Simulation summary

The reaction O-AlMeCl* + H2O + H2O → O-AlCl(OH)* + CH4 + H2O (co-reactant's ligand exchange; following O-H* + AlMe2Cl → O-AlMeCl* + CH4; the grafted Al is bonded to one O and one OH of the surface) on low-cristobalite SiO2(101) with 4.9 single silanol groups per square nanometre (1.63 nm² supercell) was studied in HSE06-D3(BJ)//r2SCAN+rVV10 (remark: r2SCAN+rVV10 missed its lab check on barriers), where its activation barrier from the adsorbed state equals 1.08 eV, its apparent barrier referenced to separated reactants equals -0.62 eV, its reverse activation energy from the adsorbed products equals 1.77 eV and its effective energy barrier including the desorption step (largest climb from any state to any later state) equals 1.71 eV.

Within RPBE//r2SCAN+rVV10, the reaction SiH3CH3(g) → SiH2CH3* + H* (dissociative adsorption) at two neighbouring atoms of a step's edge (bare Si and bare Si) on otherwise H-covered Si(001)-2×1 with unrebonded SB steps (4.73 nm² cell) (remark: r2SCAN+rVV10 missed its lab check on barriers; a spin crossing wasn't calculated) is found to have an activation barrier from the adsorbed state of 0.13 eV, an apparent barrier referenced to separated reactants of 0.42 eV, a reverse activation energy of 2.07 eV and an overall reaction barrier, maximum energy rise from any state to a subsequent state of 0.42 eV.

The etch step (*N)2(*NH)SiF + H2O(g) → (*N)2SiF(OH)···*NH2 (H2O adding across the Si-N back bond (to *NH); biaxially strained by -4%) on β-Si3N4(0001) (NH2: 6.0 nm⁻², NH: 6.0 nm⁻²) (cell area 1.38 nm²) was studied in HSE06-D3(BJ)//r2SCAN+rVV10 with a CCSD(T) cluster correction (remark: r2SCAN+rVV10 missed its lab check on barriers), where its energy barrier from the adsorbed reactants to the transition state equals 2.10 eV, its ΔE‡ measured from the separated reactants equals 1.69 eV and its reverse activation energy equals 0.90 eV.

The reaction Cl* + H* → HCl(g) (recombinative desorption) at the two atoms of one dimer (Ge-Cl and Si-H) on 2×1-reconstructed Ge(001), otherwise H-terminated (2.56 nm² supercell) was studied in RPBE//r2SCAN+rVV10 (remark: r2SCAN+rVV10 missed its lab check on barriers; the saddle may be that of another motion), where its activation energy barrier (E_a) equals 1.98 eV, its reverse activation energy from the adsorbed products equals 0.00 eV and its effective energy barrier including the desorption step (largest climb from any state to any later state) equals 1.99 eV.

The reaction phenol → OPh* + H* (by O-H scission, with the H going to the surface's N) on bare TiN(100) (1.16 nm² cell) was studied in r2SCAN+rVV10 (remark: this method missed its lab check on barriers), where its E_a from the adsorbed state equals 0.14 eV and its transition-state energy referenced to the reactants at infinite separation equals -0.99 eV.

Within HSE06-D3(BJ)//r2SCAN+rVV10, the reaction NH3(g) + CH3* → NH2* + CH4(g) (exchange with a surface group; the molecule's H atom bonds to the surface group's C atom, and the rest of the molecule stays on the surface) at a surface Ga atom on otherwise hydrogen-covered In0.25Ga0.75N(0001) surface (0.75 ML H coverage, H on an adjacent Ga, 1.11 nm² surface cell) (remark: not checked against measurements; one random arrangement of the alloy) is found to have an activation barrier from the adsorbed state of 1.54 eV, an apparent barrier referenced to separated reactants of -0.23 eV and a reverse activation energy from the adsorbed products of 0.43 eV.

The reaction O-H* + O-SiCl3* → (O)2SiCl2* + HCl (later ligand exchange; following O-H* + SiCl4 → O-SiCl3* + HCl; the grafted Si is bonded to one O of the surface) on hydroxylated α-Al2O3(0001) with 15.3 bridging OH/nm² (1.37 nm² supercell) was studied in ωB97M-V//r2SCAN+rVV10 (remark: r2SCAN+rVV10 missed its lab check on barriers), where its activation energy barrier (E_a) equals 0.76 eV, its reverse activation energy from the adsorbed products equals 0.33 eV and its effective energy barrier including the desorption step (largest climb from any state to any later state) equals 0.88 eV.